DFT results

| formula | system | functional | remark | result |
|---|---|---|---|---|
| bare hexagonal La2O3(0001) surface | F atom (bonded to 3 La of the surface) of reacted SF6 (split into F4S (on La) and 2 × F (on La)), adsorbed at an areal density of 0.83/nm² | r2SCAN ΔSCF on r2SCAN+rVV10 geometries | not checked against measurements; other products may be lower | initial-state part of the F 1s shift (relative to F bonded to S in gaseous SF6) -4.31 eV |
| hydroxylated α-Al2O3(0001), with 15.3 bridging OH per nm² | F atom (bonded to Br; accepting 2 H bonds from O; one of 3 alike) of intact adsorbed BrF3, coverage 0.73 per nm² | r2SCAN ΔSCF on r2SCAN+rVV10 geometries | not checked against measurements | initial-state part of the F 1s shift (relative to F bonded to Br in gaseous BrF3, a mean over 3 such atoms) -1.87 eV |
| amorphous InGaZnO4 with 6.9 OH per nm² | F atom (in a molecule with no bond to the surface; bonded to Cl) of intact adsorbed ClF3, coverage 0.86 per nm² | r2SCAN ΔSCF on r2SCAN+rVV10 geometries | not checked against measurements; one small patch, and a learned potential made the glass; the surface is metastable, as it has a lower form; at best metastable, as a reacted form is lower | initial-state part of the F 1s shift (relative to F bonded to Cl in gaseous ClF3, 1.71 Å from its heavy neighbour) -0.54 eV |
| bare GaN(10-10) surface | F atom (in F3S; bonded to S; F-S 1.56 Å; one of 2 alike) of reacted SF6 (split into F3S (on N), F (on N) and 2 × F (on Ga)), adsorbed at an areal density of 1.01/nm² | r2SCAN ΔSCF on r2SCAN+rVV10 geometries | not checked against measurements; other products may be lower | initial-state part of the F 1s shift (relative to F bonded to S in gaseous SF6) -0.27 eV |
| bare InP(110) | F atom (in F5W; bonded to W; F-W 1.88 Å) of the adsorbed product of the step WF6 → WF5* + F*, coverage 0.68 per nm² | r2SCAN ΔSCF on r2SCAN+rVV10 geometries | not checked against measurements; the product may have lower forms | initial-state part of the F 1s shift (relative to F bonded to W in gaseous WF6) -1.60 eV |